Crystal	Space group	Theory	Remark	Mixing energy relative to Sr3AlN3 and Sr3InN3 in the P63/m structure [meV per atom]
hexagonal InAlSr6N6	P-6, #174	PBE+D3(BJ)	doubtful: it includes the strain energy of another functional's geometry	5.938